Calculated properties

Task: estimate the DFT-PBEsol result for ZrCu$_2$Cs$_2$Te$_4$ (P2, monoclinic) (C222 order with 50% unlike pairs) (remark: doubtful: it relaxed to a cell whose proportions differ from the given one's by over 8%).
Answer: energy relative to the C222 order with 100% unlike pairs 63.70 meV/atom

Task: estimate the hybrid DFT (HSE06) result for IrSc$_2$Mg (P4/mmm, tetragonal) (+1% biaxial strain in the (110) plane).
Answer: density of states within about 0.2 eV of the Fermi level 0.327 states/eV per atom and mean Fermi velocity 6.991 10⁵ m/s